Computed values

(NO2)7Pd(NO)(PF6)8 (Cm) by HSE06+D3 → heat of formation -1.88 eV/atom
tetragonal CsZr<sub>3</sub>Te<sub>2</sub> (P4/nmm, #129) by rev-vdW-DF2 → net magnetic moment μ 0.00 μ_B/atom
(10-13)-oriented hexagonal Mn<sub>3</sub>Ir surface (P6<sub>3</sub>/mmc, #194) by r²SCAN → WF 4.19 eV
monoclinic Ni<sub>6</sub>Sn<sub>5</sub> (C2/c, #15) by r²SCAN → bulk modulus 134 GPa
Ca3SbO (Pm-3m) by r²SCAN → bulk modulus 62 GPa
orthorhombic ordered BeSe<sub>0.5</sub>S<sub>0.5</sub> (Pmn2<sub>1</sub>, #31) by HSE → p-type Fermi surface complexity factor calculated with the HSE06 hybrid functional 1.4, smallest principal hole effective mass (HSE06) 0.25 m0, m<sub>h</sub>* in the heaviest direction (HSE06) 1.42 m0, minimum vertical separation between the two highest valence bands near the VBM (HSE06) 0.26 eV, assured hole Fermi surface complexity factor (HSE06) 1.4, assured m*<sub>DOS</sub>,h (HSE06) 0.64 m0
Cs2SnWN4 (Imm2) by r2SCAN+rVV10 → heat of formation -0.17 eV/atom
tetragonal Ta<sub>4</sub>Co<sub>6</sub>Rh<sub>5</sub>Ir (I-4m2, #119) by r²SCAN → heat of formation -0.35 eV/atom
cubic PtBiSb (P2<sub>1</sub>3, #198) by r²SCAN → volume 24.4 Å³ per atom
InF3 (R-3c) by HSE06+D3 → net magnetic moment μ 0.00 μ_B/atom
cubic samarium zirconate (Sm<sub>2</sub>Zr<sub>2</sub>O<sub>7</sub>) (Fd-3m, #227) by r²SCAN → heat of formation -3.77 eV/atom; vs experiment: formation enthalpy -973 kcal/mol (298 K)
LiAc2AgO4 (P-1), (11-1) surface by r²SCAN → surface formation energy 0.78 J m-2
(211)-oriented antiperovskite Sr<sub>3</sub>PbO surface (Pm-3m, #221) by the study of a molecule's splitting in DFT (r2SCAN, on a path from the gas that only a learned potential relaxed) (remark: on (211)) → r2SCAN NH<sub>3</sub>(g) dissociative chemisorption barrier 0.00 eV
rhombohedral NiAl<sub>2</sub>GeO<sub>6</sub> (R3, #146) by r2SCAN+U, under hydrostatic pressure → bulk modulus B under hydrostatic conditions 237 GPa
rhombohedral RbRhTe<sub>2</sub> (R-3m, #166) by r²SCAN → bulk modulus 45 GPa
rhombohedral Gd<sub>2</sub>Te<sub>2</sub>Se (R-3m, #166) by HSE → calculated VBM–CBM gap 1.56 eV